Computed values

## 3C-SiC (F-43m), Mn on Si's site, 3C polytype, charge -2, spin 5/2, about Td symmetry
DD-PBE0 on HSE06 geometries results
net spin on all the C atoms: 0.39 electrons
net spin on all the Mn atoms: 4.11 electrons
net spin on all the Si atoms: 0.50 electrons